First-principles data

Task: estimate the r²SCAN result for the 119Sn Mössbauer spectrum of Au2In2Sn (space group Cmcm).
Answer: isomer shift against CaSnO3 or SnO2 (Sn) 2.46 mm/s, quadrupole splitting (Sn) -0.21 mm/s, field gradient Vzz (Sn) 2.39 ×10²¹ V/m² and field gradient's asymmetry (Sn) 0.46

Q: What does r²SCAN give for BaSr5Ag (space group P21/m)?
A: The states at the Fermi level per eV per atom of its element (Ba 5d) is 1.08, the states at the Fermi level per eV per atom of its element (Sr 4d) is 0.76 and the states at the Fermi level per eV per atom of its element (Ag 4d) is 0.019.